DFT results

Q: What does PBEsol+DMFT at 600 K give for CaCoSi2O6 [C2/c] (double counting: following, kelvin: 600)?
A: The spectral weight on magnetic ions normalised to the total at the poorer edge of the DMFT energy gap, assigned 0 if there is no gap or a broad band sets it is 56 % and the DMFT lasting moment m averaged over the Co sites is 2.9 μB.

Q: What does PBEsol+DMFT at 600 K with a fixed double counting give for γ′-TiCo3?
A: The spectral weight on magnetic ions normalised to the total at the poorer edge of the DMFT energy gap, assigned 0 if there is no gap or a broad band sets it is 0.0 %.

Q: What does PBEsol+DMFT at 600 K give for perovskite KCoF3 [Pm-3m] (double counting: following, kelvin: 600)?
A: The spectral weight on magnetic ions normalised to the total at the poorer edge of the DMFT energy gap, assigned 0 if there is no gap or a broad band sets it is 96 % and the DMFT lasting moment m averaged over the Co sites is 2.9 μB.

Q: What does PBEsol+DMFT at 600 K with a fixed double counting give for YMgCo2Ni2 [Imm2] (double counting: fixed, kelvin: 600)?
A: The spectral weight on magnetic ions normalised to the total at the poorer edge of the DMFT energy gap, assigned 0 if there is no gap or a broad band sets it is 0.0 %.

Task: estimate the PBEsol+DMFT at 600 K with a fixed double counting result for Heusler Co2HfSn (double counting: fixed, kelvin: 600).
Answer: spectral weight on magnetic ions normalised to the total at the poorer edge of the DMFT energy gap, assigned 0 if there is no gap or a broad band sets it 0.0 % and DMFT lasting moment m averaged over the Co sites 0.6 μB

Task: estimate the PBEsol+DMFT at 600 K with a fixed double counting result for HfTi4MnSb2 [I4/mcm] (double counting: fixed, kelvin: 600).
Answer: spectral weight on magnetic ions normalised to the total at the poorer edge of the DMFT energy gap, assigned 0 if there is no gap or a broad band sets it 0.0 %

Q: What does PBEsol+DMFT at 600 K give for BeMnF4 [Cmcm] (double counting: following, kelvin: 600)?
A: The spectral weight on magnetic ions normalised to the total at the poorer edge of the DMFT energy gap, assigned 0 if there is no gap or a broad band sets it is 83 % and the DMFT lasting moment m averaged over the Mn sites is 4.9 μB.

Q: What does PBEsol+DMFT at 600 K give for YMnFeO4 [C2/m] (double counting: following, kelvin: 600)?
A: The spectral weight on magnetic ions normalised to the total at the poorer edge of the DMFT energy gap, assigned 0 if there is no gap or a broad band sets it is 28 %.